Formula	Symmetry	Case	Method	Result
TaWV2C4	#10	point defect Cr_{W}, 1/4 substitution	DFT-PBEsol	D(E) averaged from about 0.4 eV below to about 0.4 eV above EF 0.501 states/eV per atom; spin polarization near EF 3.45 %; highest spin magnetic moment among all atomic sites 1.048 μ_B
Ru4Ir	#166	-	BEEF-vdW	D(E) averaged from about 0.4 eV below to about 0.4 eV above EF 1.032 states/eV per atom